Simulation summary

Within PBE+D3, AgCuO (Cmme, No. 67) ([001] axis strained uniaxially by +3.6%) (remark: without LO-TO splitting) is found to have a highest-frequency Γ mode without LO–TO splitting of 642 cm⁻¹.

Within WC, Sr2N (R-3m, No. 166) ([0001] axis strained uniaxially by +0.8%) is found to have a volume per atom of 28.1 Å³/atom.

Within r2SCAN, filled skutterudite CeRu4P12 (P = 2 GPa) (remark: without LO-TO splitting) is found to have a highest-frequency Γ mode without LO–TO splitting of 430 cm⁻¹.

Within PBEsol, La4LuSc3O12 (P-1, No. 2) ([001] axis strained uniaxially by +2%) is found to have a volume per atom of 13.6 Å³/atom.